crystal, symmetry, case, functional, remark, workfunction [eV]
VSi2, -, "(0001) film, about 8 Å thick", DFT-PBE, doubtful, 4.1
hexagonal Cu1 Sb1 Ti1(10-10), P6_3/mmc, 7.8 Å thin film, DFT-PBE, -, 4.4